Simulation summary

r²SCAN run on Ba3SrMg4 [P4/mmm], neutral Ba-on-Mg antisite (14-fold site), 32-atom cell finished: mean radial shift ⟨Δr⟩ of the defect's first neighbours (negative if inward) = 0.116 Å, largest displacement magnitude among host-lattice atoms = 0.289 Å